DFT results

Sb4SeS5, sheet by PBE+D3 (remark: doubtful: the cell and its end members may not have kept one structure) => mixing energy relative to isostructural Sb2S3 and Sb2Se3 sheets -0.877 meV/atom